Crystal, Symmetry, Case, Method, Result
Sr2HgAsSb, Cmc21, "(100) surface, 4.6 Å film", DFT-r2SCAN, surface energy σ 0.67 J/m2
Sb8Te3, C2/m, -, rVV10, DOS within ~0.4 eV of EF 0.205 states/eV per atom
Mo3Rh5, Amm2, "neutral Rh vacancy (site 1 of 3), 32-atom cell", DFT-r2SCAN, DOS within ~0.4 eV of EF 0.805 states/eV per atom
CaRuCuSi2, I-4m2, "(100) face, 9.9 Å film", PET-MAD-S 1.6 (machine-learned potential), surface energy σ 1.54 J/m2
Ge2C, I41/amd, "neutral Ge interstitial, 30-atom cell, C-rich", DFT-r2SCAN, E_form 2.00 eV
LiNbO3-type ZnSnO3, R3c, "Sc substituting for Sn, 1 in 8", DFT-r2SCAN, substitutional energy -2.95 eV
YCo2Ga2, I4/mmm, "(100) face, 8.0 Å film", DFT-PBEsol, surface energy σ 1.86 J/m2
Zr2VCu3, R-3m, -, MVS, computed bandgap energy 0.00 eV